First-principles data

Formula	Space group	Method	Result
CsScMnCl6	P312	PET-OMat-S (machine-learned potential)	Voigt–Reuss–Hill shear modulus 6.44 GPa; Young's modulus (Voigt–Reuss–Hill average) 16.96 GPa; stiffness matrix element C11 31.58 GPa; stiffness matrix element C12 13.68 GPa; stiffness matrix element C13 9.66 GPa; stiffness matrix element C33 17.36 GPa
Bi3AsS3	P21/m	PET-MAD-S 1.6 (machine-learned potential)	Voigt–Reuss–Hill shear modulus 15.83 GPa; Young's modulus (Voigt–Reuss–Hill average) 39.85 GPa; Poisson's ratio (Voigt–Reuss–Hill average) 0.259; longitudinal sound velocity v_l (polycrystalline) 2.671 km s⁻¹; S-wave velocity of the polycrystalline material 1.523 km s⁻¹; Debye temperature (elastic) 166.5 K